Calculated properties

When Mo2MgO4 (Fd-3m) (gap: HSE06, wavelength: 589, thickness: 500) is calculated with r2SCAN+U with independent particles and HSE06's gap, the optical absorption coefficient α at 589 nm is 0.00 per μm, the theoretical maximum solar cell efficiency for a film 500 nm thick is 5.0 % and the independent-particle electronic dielectric constant is 4.86.
When Li12Fe4SbO32H4P7 (P1) (gap: own, wavelength: 589, thickness: 500) is calculated with r2SCAN+U with independent particles and r2SCAN+U's gap, the optical absorption coefficient α at 589 nm is 0.00 per μm, the theoretical maximum solar cell efficiency for a film 500 nm thick is 5.5 % and the independent-particle electronic dielectric constant is 2.97.